crystal	symmetry	case	method	remark	result
hydrogen-free a-SiOC containing 9 at.% carbon (Si42C10O64 cell)	-	one Xe atom, in the ring of 10 Si, 1 C and 9 O forming one cell's limiting constriction, whose centre lies 2 Å from the nearest atom of the undistorted network, shortest contact 2.75 Å for Xe···O	PBE0-D3(BJ) on r2SCAN+rVV10 geometries	not checked against measurements; the glass is a bond-switching model	activation energy for permeation, from the gas phase to the top of the easiest path through the glass 1.89 eV; percolation barrier for diffusion through the glass, measured from the deepest site 2.36 eV
substitutional fluorine impurity (F_O) in amorphous In-Ga-Zn-O of composition In:Ga:Zn = 1:1:4	-	per-site values, averaged	HISS	a learned potential made the glass; not checked against measurements; the sites that gave a value needn't be typical	ΔE_rxn of O vacancy filling (½F2 reference, charge 0 → +1, E_F = E_C, negative when favored) -4.43 eV; ΔE_rxn of O vacancy filling (½F2 reference, charge +2 → +1, E_F = E_C, negative when favored) -5.47 eV
Ni2Si	Pnma	C migration by the interstitial mechanism, in the fastest direction, along [010], under 1 bar each of CH4 and H2, as if the solution stayed dilute and no compound formed	PBEsol + harmonic transition-state theory on rescaled r2SCAN geometries and vibrations	not checked against measurements	common logarithm of the permeability coefficient in atoms per metre per second at 100 °C -34.2; common logarithm of the permeability coefficient in atoms per metre per second at 400 °C -6.8; common logarithm of the permeability coefficient in atoms per metre per second at 800 °C 6.2
Al(CH3CH(CH2)CH3)3 adsorbed on the Al-terminated Al3Ta(110) surface	-	-	optB88-vdW//rev-vdW-DF2	the same calculation in rev-vdW-DF2 missed its lab check on binding energies; some starts fell apart, so it may be short-lived	ΔG_ads (harmonic approximation, 200 °C, 10 Pa) 0.23 eV; ΔG_ads (harmonic approximation, 300 °C, 10 Pa) 0.53 eV; ΔG_ads (harmonic approximation, 400 °C, 10 Pa) 0.83 eV
CH3OH* → CH3* + OH* on TaN(10-11) (ε phase, N-term.)	-	-	harmonic transition-state theory on optB88-vdW//rev-vdW-DF2	the same calculation in rev-vdW-DF2 missed its lab check on barriers	base-10 logarithm of the forward reaction rate constant in s⁻¹ at 200 °C 3.8; base-10 logarithm of the forward reaction rate constant in s⁻¹ at 300 °C 5.4; base-10 logarithm of the forward reaction rate constant in s⁻¹ at 400 °C 6.6; lg(k_rev/s⁻¹) at 300 °C, site-normalised, unit coverages -14.5; log10 of the reaction probability per incident gas molecule at 300 °C 0.0
InGaZnO4 with an amorphous structure	-	Ga atom (bonded to 4 O; 3.55 Å from the defect) at an O vacancy holding two H (charge +2; as one H on metal and a hydroxyl; the missing O was bonded to 2 In, 1 Ga and 1 Zn; nearest metals In at 2.0 Å, Zn at 2.1 Å, Ga at 2.3 Å, In at 2.8 Å and Zn at 3.2 Å)	LAK on r2SCAN geometries	such values missed their lab check; a learned potential made the glass; the sign means little, as η is near 1	⁷¹Ga quadrupole coupling C_Q (eQV_zz/h) 25.0 MHz
single gas-phase pair of neutral Cr and Cu atoms	-	lowest state found, head-on (180° c.m. scattering), c.m. energies	scalar-relativistic LDA	not checked against measurements	distance of closest approach r_0 at E = 1000 eV 0.520 Å; distance of closest approach r_0 at E = 3000 eV 0.3642 Å
gaseous ZnMe(OAc)⁻	-	doublet, anion of: (acetato)(methyl)zinc	ωB97X-D3(BJ)	the ion is at best metastable	centre-to-ligand Zn–C distance 2.034 Å; shortest center-to-ligand Zn-O distance 2.249 Å; maximum Zn–O distance (central atom to ligand) 2.256 Å; angle C-Zn-O 111 °; O–Zn–O interatomic angle 59 °
a free-standing (111) film of 8 cation layers cut from cubic (Fm-3m) HfO2	-	bare, held to its symmetry	r2SCAN+rVV10	not checked against measurements; keeps its phase only while its symmetry is held	average bond length d_avg of surface O coordinated to 3 metal atoms 2.20 Å; mean QTAIM charge of surface O with 3 nearest-neighbour cations -1.35 e; average bond length d_avg of surface O coordinated to 4 metal atoms 2.17 Å; mean QTAIM charge of surface O with 4 nearest-neighbour cations -1.35 e
(01-12) InF3	-	reaction In(OCH3)2* + F* + Si(CH3)3(OCH3)(g) → In(OCH3)3* + SiF(CH3)3(g) at a top In atom (originally bonded to 6 F), A = 1.17 nm² per surface cell	r2SCAN+rVV10	not checked against measurements	reaction energy of the ligand's uptake -0.22 eV
titanium trialuminide	I4/mmm	slip on (010) with slip vector [100], d = 1.91 Å between the atomic planes on either side of the cut	PBEsol on r2SCAN geometries	not checked against measurements	γ_usf with in-plane atomic positions held fixed and relaxation along the plane normal 2240 mJ/m²
wurtzite GaN with 25% Lu on the cation sublattice	-	unstressed, disorder represented by a single Ga36Lu12N48 quasirandom cell	HSE06	not checked against measurements	thickness-mode electromechanical coupling coefficient kt² 7.5 %
RuH4 → RuH3 + H (gas phase)	-	-	CCSD(T)//ωB97X-D3(BJ)	not checked against measurements	BDE at 0 K 2.99 eV
triply Si-backbonded Si dangling-bond defect with additional H close to where SiO2 meets the (001) face of silicon	-	depth in Si = 0.8 Å, relative to interface 2	HISS	one site in one model; a lower structure may be missing; the same calculation in HSE06 missed its lab check	ΔE_pass (molecular H2 reference, E_F at Si midgap, negative if exothermic) -1.22 eV
3C-SiC (F-43m) with Al on 3.7% of the Si sites (1.8×10²¹ cm⁻³)	-	periodic array of neutral dopants, at the undoped r2SCAN lattice, no spin-orbit coupling	TASK on r2SCAN geometries	not checked against measurements	VBM position above E_F 0.176 eV; conduction band edge energy measured from the Fermi level 2.124 eV
an extra Li atom in amorphous MgAl2O4	-	Fermi level at mid-gap	PBEsol on r2SCAN geometries	not checked against measurements; a learned potential made the glass	most stable charge state 1 e